Zr$_2$TiVS$_8$ [P$\bar{3}$m1] by r²SCAN+D3(BJ) => a-axis length 3.520 angstrom, c 22.89 angstrom
TaW$_7$ [P4/mmm] by DFT (r2SCAN) => a-axis length 4.500 angstrom, c 6.366 angstrom